pyrochlore samarium zirconate
functional: HSE
remark: 4f levels left out
calculated minimum direct band gap: 4.88 eV